Computed values

Q: What does LDA+U give for CmO2 [Fm-3m] (remark: doubtful)?
A: The density of states within about 0.4 eV of the Fermi level is 0.536 states/eV per atom and the spin polarisation near the Fermi level is 99.82 %.

Q: What does DFT-HSE06 give for neutral Zn_{i} in Ag6ZnGa [P4/mmm] (32 atoms per supercell, pure elements as reference) (remark: doubtful: it includes the strain energy of another functional's geometry)?
A: The formation energy is 2.04 eV.